{"formula": "In2Sn4Bi", "sg": "Cmmm", "xc": "r2SCAN meta-GGA", "number of electrons in occupied 5s states per In atom": 1.3, "occupied In 5s band centre relative to E_F [eV]": -4.71, "number of electrons in occupied 5p states per In atom": 1.7, "occupied In 5p band centre relative to E_F [eV]": -3.62, "number of electrons in occupied 5s states per Sn atom": 1.7, "occupied Sn 5s band centre relative to E_F [eV]": -6.54}
{"formula": "tetragonal CdZnTe2", "sg": "I-42d", "xc": "r²SCAN+rVV10", "number of electrons in occupied 4d states per Cd atom": 10, "occupied Cd 4d band centre relative to the VBM [eV]": -8.40, "number of electrons in occupied 3d states per Zn atom": 10, "occupied Zn 3d band centre relative to the VBM [eV]": -6.81, "number of electrons in occupied 5s states per Te atom": 1.9, "occupied Te 5s band centre relative to the VBM [eV]": -11.00}
{"formula": "ErNiAl4", "sg": "Cmcm", "xc": "r2SCAN meta-GGA", "number of electrons in occupied 5d states per Er atom": 2.4, "occupied Er 5d band centre relative to E_F [eV]": -2.63, "number of electrons in occupied 3d states per Ni atom": 8.9, "occupied Ni 3d band centre relative to E_F [eV]": -2.64, "number of electrons in occupied 3p states per Al atom": 2.2, "occupied Al 3p band centre relative to E_F [eV]": -3.61}
{"formula": "hexagonal La6RuGe2", "sg": "P-62m", "xc": "r2SCAN meta-GGA", "number of electrons in occupied 4s states per Ge atom": 1.4, "occupied Ge 4s band centre relative to E_F [eV]": -8.04, "number of electrons in occupied 4p states per Ge atom": 2.9, "occupied Ge 4p band centre relative to E_F [eV]": -1.89}
{"formula": "Sr2Rh3Ge5", "sg": "Ibam", "xc": "r2SCAN meta-GGA", "number of electrons in occupied 4d states per Rh atom": 8.5, "occupied Rh 4d band centre relative to E_F [eV]": -2.73, "number of electrons in occupied 4s states per Ge atom": 1.5, "occupied Ge 4s band centre relative to E_F [eV]": -8.81, "number of electrons in occupied 4p states per Ge atom": 2.9, "occupied Ge 4p band centre relative to E_F [eV]": -3.30}
{"formula": "tetragonal Pt2NiIn", "sg": "P4/mmm", "xc": "r2SCAN meta-GGA", "number of electrons in occupied 5d states per Pt atom": 9.0, "occupied Pt 5d band centre relative to E_F [eV]": -3.36, "number of electrons in occupied 3d states per Ni atom": 8.8, "occupied Ni 3d band centre relative to E_F [eV]": -1.59, "number of electrons in occupied 5s states per In atom": 1.2, "occupied In 5s band centre relative to E_F [eV]": -6.59}
{"formula": "V4GaC2Sb", "sg": "P-6m2", "xc": "r2SCAN meta-GGA", "number of electrons in occupied 3d states per V atom": 3.9, "occupied V 3d band centre relative to E_F [eV]": -2.53, "number of electrons in occupied 4s states per Ga atom": 1.2, "occupied Ga 4s band centre relative to E_F [eV]": -6.34, "number of electrons in occupied 4p states per Ga atom": 2.3, "occupied Ga 4p band centre relative to E_F [eV]": -3.06}
{"formula": "rhombohedral AlSbO3", "sg": "R-3", "xc": "r²SCAN+rVV10", "number of electrons in occupied 3p states per Al atom": 0.7, "occupied Al 3p band centre relative to the VBM [eV]": -4.47, "number of electrons in occupied 5s states per Sb atom": 1.4, "occupied Sb 5s band centre relative to the VBM [eV]": -6.57, "number of electrons in occupied 5p states per Sb atom": 1.6, "occupied Sb 5p band centre relative to the VBM [eV]": -3.66}
{"formula": "orthorhombic Y3Mg2RhIr2In", "sg": "Amm2", "xc": "r2SCAN meta-GGA", "number of electrons in occupied 5s states per In atom": 1.2, "occupied In 5s band centre relative to E_F [eV]": -6.28, "number of electrons in occupied 5p states per In atom": 2.3, "occupied In 5p band centre relative to E_F [eV]": -3.02}
{"formula": "triclinic RuMo2S4", "sg": "P-1", "xc": "r2SCAN meta-GGA", "number of electrons in occupied 4d states per Ru atom": 6.9, "occupied Ru 4d band centre relative to the VBM [eV]": -3.19, "number of electrons in occupied 4d states per Mo atom": 5.1, "occupied Mo 4d band centre relative to the VBM [eV]": -3.15, "number of electrons in occupied 3p states per S atom": 4.4, "occupied S 3p band centre relative to the VBM [eV]": -3.62}
{"formula": "trigonal Sc2CH2", "sg": "P-3m1", "xc": "r2SCAN meta-GGA", "number of electrons in occupied 3d states per Sc atom": 1.7, "number of electrons in occupied 2p states per C atom": 3.5, "occupied C 2p band centre relative to E_F [eV]": -1.65, "number of electrons in occupied 1s states per H atom": 1.3, "occupied H 1s band centre relative to E_F [eV]": -4.73}
{"formula": "ScMnFe", "sg": "Imma", "xc": "r2SCAN meta-GGA", "number of electrons in occupied 3d states per Sc atom": 2.0, "occupied Sc 3d band centre relative to E_F [eV]": -1.54, "number of electrons in occupied 3d states per Mn atom": 5.7, "occupied Mn 3d band centre relative to E_F [eV]": -2.74, "number of electrons in occupied 3d states per Fe atom": 6.8, "occupied Fe 3d band centre relative to E_F [eV]": -2.31}
{"formula": "monoclinic Nb2AuZn", "sg": "P21/m", "xc": "r2SCAN meta-GGA", "number of electrons in occupied 4d states per Nb atom": 4.5, "occupied Nb 4d band centre relative to E_F [eV]": -1.89, "number of electrons in occupied 5d states per Au atom": 9.5, "occupied Au 5d band centre relative to E_F [eV]": -5.16, "number of electrons in occupied 3d states per Zn atom": 9.9, "occupied Zn 3d band centre relative to E_F [eV]": -7.47}
{"formula": "tetragonal Y5Ni2Te", "sg": "I4/mcm", "xc": "r2SCAN meta-GGA", "number of electrons in occupied 4d states per Y atom": 2.2, "occupied Y 4d band centre relative to E_F [eV]": -1.72, "number of electrons in occupied 3d states per Ni atom": 8.8, "occupied Ni 3d band centre relative to E_F [eV]": -1.93, "number of electrons in occupied 5s states per Te atom": 1.6, "occupied Te 5s band centre relative to E_F [eV]": -12.67}
{"formula": "YbNiIn4", "sg": "Cmcm", "xc": "r2SCAN meta-GGA", "number of electrons in occupied 5s states per In atom": 1.0, "occupied In 5s band centre relative to E_F [eV]": -5.70, "number of electrons in occupied 5p states per In atom": 2.0, "occupied In 5p band centre relative to E_F [eV]": -3.25}
{"formula": "C28H28O2P2", "sg": "P-1", "xc": "r²SCAN+rVV10", "number of electrons in occupied 2p states per C atom": 3.0, "occupied C 2p band centre relative to the VBM [eV]": -3.84, "number of electrons in occupied 1s states per H atom": 0.7, "occupied H 1s band centre relative to the VBM [eV]": -4.82, "number of electrons in occupied 3p states per P atom": 1.9, "occupied P 3p band centre relative to the VBM [eV]": -4.47}